First-principles data

reaction Ni(CH2CHCH2)(Cp)* → Ni(cyclo[CCHCHCHCH])(CH2CHCH2)* + H* on Ni-terminated δ-Ni2Si(100) (axes b < a < c) precovered with 5.7 CH3 per nm², 1.05 nm² cell by harmonic transition-state theory on rev-vdW-DF2 (remark: this method missed its lab check on clean surfaces' barriers; the layer rearranges into a higher form than its reference, and a lower one may exist; the barrier may be too low, as DFT didn't follow the whole path; may be too fast, as any rise to the separated fragments isn't counted) => log10 of the forward rate constant in s⁻¹ (200 °C) 7.6, log10 of the forward rate constant in s⁻¹ (300 °C) 8.4, log10 of the forward rate constant in s⁻¹ (400 °C) 9.0